1. gas-phase reaction Ti(C5Me5)(OMe)3 → Ti(OMe)3 + C5Me5: ωB97M-V//PBE0-D3(BJ) (remark: not checked against measurements; unsure, as CCSD(T) disagrees) ΔrG (500 K, 1 bar) 165 kJ/mol, ΔrG (700 K, 1 bar) 121 kJ/mol
2. gas-phase reaction Ru(CO)4(NMe3) → Ru(CO)4 + NMe3: ωB97M-V//PBE0-D3(BJ) (remark: this method missed its lab check) ΔrG (500 K, 1 bar) 7 kJ/mol